{"compound": "Sr6V9O2S22", "space_group": "P-1", "method": "r²SCAN", "calculated band gap [eV]": 0.37}
{"compound": "Ca2Pd5Ga2Al", "space_group": "P4/mbm, #127", "method": "r²SCAN", "states at the Fermi level [per eV per atom]": 0.31}
{"compound": "Nb2RhZn", "space_group": "P4/mmm, #123", "method": "r²SCAN", "field gradient Vzz (Nb) [×10²¹ V/m²]": 1.23, "field gradient's asymmetry (Nb)": 0.44, "quadrupole coupling size (Nb) [MHz]": 9.51, "highest NQR line (Nb) [MHz]": 1.56, "field gradient Vzz (Rh) [×10²¹ V/m²]": -3.87, "field gradient's asymmetry (Rh)": 0.00}
{"compound": "KRhIO6", "space_group": "P312, #149", "method": "HSE06", "sizes of the largest moments within atomic spheres (Rh) [μB]": 0.53, "sizes of the largest moments within atomic spheres (O) [μB]": 0.13}